Simulation summary

| Crystal | Symmetry | experimental value | Theory | Remark | Result |
|---|---|---|---|---|---|
| stage-1 CsC8 | - | CsC8 (phase not stated): Debye temperature = 341 K (calorimetric, low-temperature calorimetry) | DFT (r2SCAN) | metallic, and in good metals electrons carry most of the heat | bulk-to-shear modulus ratio 1.48; speed of sound (longitudinal) 8.13 km s⁻¹; shear sound velocity 4.85 km s⁻¹; average sound velocity 5.37 km s⁻¹; Debye characteristic temperature 661 K; κ_ph,min 1.7 W/mK |
| Ta2Ru5Rh | Pbam, orthorhombic | - | DFT (r2SCAN) | - | Ta 5d PDOS at E_F (states/eV/Ta atom) 0.51; Ru 4d PDOS at E_F (states/eV/Ru atom) 1.08; Rh 4d PDOS at E_F (states/eV/Rh atom) 0.62 |
| KVO3 | Pbcm, orthorhombic | - | DFT (r2SCAN) | - | nearest-neighbour bond length d(V–O) 1.63 Å; nearest-neighbour bond length d(K–O) 2.71 Å |
| Ba3Sr3As4P2 | P-62m | - | r2SCAN + SOC | - | bandgap (r2SCAN, SOC included) 0.55 eV |